DFT results

[DFT-PBEsol] orthorhombic Pt₄In (space group No. 74), (001) surface plane, 13.9 Å film: electron work function = 4.8 eV
[DFT-r2SCAN] tetragonal Ti₃GaC (space group No. 127), (100) surface plane, 11.6 Å film: electron work function = 2.6 eV
[DFT (LDA)] Bi3SbTe6 (space group P21/m), (010) surface, 6.5 Å film: electron work function = 4.5 eV
[DFT-PBEsol] trigonal TiNiAl₂ (space group No. 156), (11-20) surface plane, 7.0 Å film: electron work function = 3.7 eV
[DFT-PBEsol] tetragonal TaNb₂As (space group No. 82), (110) surface plane, 14.5 Å film: electron work function = 3.8 eV
[r²SCAN+SOC] orthorhombic Nb₂WMo₃ (space group No. 65), (010) surface plane, 13.5 Å film: electron work function = 4.5 eV
[DFT-PBEsol] tetragonal MgPt₄Pd₄ (space group No. 139), (110) surface plane, 11.8 Å film: electron work function = 5.5 eV
[DFT-PBEsol] monoclinic Ga₄AlAsSb₄ (space group No. 8), (010) surface plane, 6.4 Å film: electron work function = 4.8 eV
[BEEF-vdW] tetragonal BaTiRhP₂ (space group No. 119), (100) surface plane, 7.9 Å film: electron work function = 3.9 eV
[DFT-HSE06] monoclinic NbWPd₂Si₂ (space group No. 11), (010) surface plane, 5.5 Å film: electron work function = 4.5 eV
[r²SCAN+D4] rhombohedral In₃AlP₄ (space group No. 166), (11-20) surface plane, 5.7 Å film: electron work function = 4.8 eV
[MS1] trigonal HfWN (space group No. 156), (11-20) surface plane, 4.7 Å film: electron work function = 3.0 eV
[WC] rhombohedral In₂TeSe (space group No. 166), (11-20) surface plane, 4.2 Å film: electron work function = 4.9 eV
[DFT-r2SCAN] monoclinic CaIn₃Bi₂ (space group No. 15), (001) surface plane, 4.5 Å film (remark: doubtful): electron work function = 4.3 eV
[DFT-PBEsol] tetragonal PtAl₄Ge (space group No. 123), (101) surface plane, 3.4 Å film: electron work function = 4.1 eV
[DFT-PBEsol] SrCaAuAg (space group F-43m), (110) surface, 5.2 Å film: electron work function = 2.4 eV
[vdW-DF2] zirconium monochloride, two-dimensional structure: electron work function = 4.6 eV
[DFT-HSE06] MgYPd, (001)-oriented film, about 13 Å thick (on the ordered crystal's own axes), with Lu for the outermost Y: electron work function = 3.2 eV
[DFT-PBEsol] Zr₃As₂, (001)-oriented film, about 10 Å thick, with Ti for the outermost Zr: electron work function = 4.1 eV
[DFT (LDA)] rhombohedral B₂PSb (space group No. 160), (11-20) surface plane, 10.4 Å film: electron work function = 4.9 eV
[DFT-r2SCAN] rhombohedral silver indium diselenide (space group No. 166), (11-20) surface plane, 5.9 Å film: electron work function = 4.7 eV
[optB88-vdW] cubic CaZnSn (space group No. 216), (110) surface plane, 9.3 Å film: electron work function = 3.8 eV
[DFT-r2SCAN] cubic MgMnRhPt (space group No. 216), (110) surface plane, 6.5 Å film: electron work function = 4.4 eV
[DFT (LDA)] tetragonal TaCu₂Zn₃ (space group No. 123), (110) surface plane, 6.0 Å film: electron work function = 4.2 eV
[DFT-HSE06] MgPdGa, (10-10)-oriented film, about 8 Å thick (on the ordered crystal's own axes): electron work function = 4.2 eV
[DFT-HSE06] hexagonal Mn₂Ge (space group No. 194), (10-10) surface plane, 10.7 Å film (remark: doubtful): electron work function = 4.2 eV
[MS-PBEl] Ca6Pd5Ag, (010) film, about 15 Å thick ({110} on the underlying cubic axes): electron work function = 2.7 eV
[LDA+U] TbTl3 (space group Pm-3m), (111) surface, 5.4 Å film (remark: not the ground state): electron work function = 3.9 eV
[r²SCAN+SOC] tetragonal Nb₂MoZn (space group No. 123), (110) surface plane, 9.2 Å film: electron work function = 4.7 eV
[DFT-r2SCAN] tetragonal Mg₂RhAu (space group No. 123), (110) surface plane, 9.1 Å film: electron work function = 4.3 eV
[r²SCAN+D3(BJ)] hexagonal Au₇Cu₂ (space group No. 189), (10-10) surface plane, 13.3 Å film: electron work function = 5.1 eV
[DFT-r2SCAN] tetragonal BaAg₄Zn₄ (space group No. 87), (101) surface plane, 8.1 Å film: electron work function = 3.5 eV